DFT results

Task: estimate the r2SCAN+rVV10 result for TiI₄/H(1 ML, fcc)/Ru(0001) (undissociated, 0.99 molecules/nm²).
Answer: shortest nonbonded I···Ru distance between adsorbate I and surface Ru 4.02 angstrom and largest change in iodine-titanium bond length on adsorption 0.006 angstrom